Calculated properties

Compound; Space group; Functional; ΔH_f [eV/atom]
cesium sodium thallium bromide CsNaTlBr3; P2_1/m, #11; r2SCAN+rVV10; -1.54
KAg3CdC6N6; P312, #149; r2SCAN; 0.20
yttrium iridium fluoride YIrF6; R-3, #148; r2SCAN; -2.94
Sr3Zn4Al2 intermetallic; C2/m, #12; r2SCAN; -0.26
Sn2PtNiMg2Li2; P-4m2, #115; r2SCAN; -0.52
Y2CBr2; P-3m1, #164; r2SCAN+rVV10; -1.56
strontium thorium neptunium nitride Sr3Th2NpN6; C2/m, #12; r2SCAN; -1.48
NiCu intermetallic; Cmmm, #65; r2SCAN; 0.09